Task: estimate the r2SCAN result for HgB4O7 (Pmn21).
Answer: hole eff. mass (c direction) 1.8 m0 and hole effective mass along the b axis 4.3 m0

Task: estimate the r2SCAN+rVV10 result for C17H14NOP (P-1).
Answer: hole mass 10° off the a-axis 2.9 m0 and effective hole mass along a direction 2 degrees from the crystallographic b axis 11 m0

Task: estimate the r2SCAN+rVV10 result for MgGeO3 (P21/m).
Answer: hole mass 9° off the a-axis 2.2 m0, valence-band hole effective mass at an angle of 9° to the reciprocal axis c* 6.9 m0 and hole effective mass along the b axis 8.0 m0

Task: estimate the r2SCAN+rVV10 result for Ba4SbSe2Br (I4/mmm).
Answer: basal-plane hole effective mass 0.33 m0 and hole eff. mass (c direction) 0.99 m0

Task: estimate the r2SCAN+rVV10 result for K2PdP2 (Cmcm).
Answer: hole eff. mass (c direction) 0.26 m0 and hole effective mass along the b axis 17 m0

Q: What does r2SCAN give for Rb2Cr4O13 (P21/c)?
A: The hole eff. mass (c direction) is 27 m0.

Task: estimate the r2SCAN result for La(CN2)Br (P21/m).
Answer: hole mass 4° off the a-axis 2.7 m0, hole effective mass along the b axis 6.9 m0 and valence-band hole effective mass at an angle of 4° to the reciprocal axis c* 27 m0

Task: estimate the r2SCAN+rVV10 result for Rb4MgCl6 (R-3c).
Answer: basal-plane hole effective mass 20 m0 and hole eff. mass (c direction) 47 m0